When CaYbCo₄Ge₄ (Cmmm, No. 65) is calculated with SCAN (remark: 4f levels left out), the calculated energy band gap is 0.0 eV.

When LaTlSSe (P-6m2) is calculated with DFT-PBEsol, the lowest ω_opt(Γ) (< 0 if imaginary) is 34.11 cm⁻¹, the mean clamped-ion dielectric constant is 7.721, the polarization-averaged long-wavelength refractive index is 2.779 and the optical anisotropy Δn (ne − no) is 0.047.